| Formula | Space group | System | Functional | Remark | Largest moment on an atom in LDA [μB] |
|---|---|---|---|---|---|
| Pm₂YSi₂ | P4/mbm | compare: mixture | DFT-LDA | 4f moments left out | 0.00 |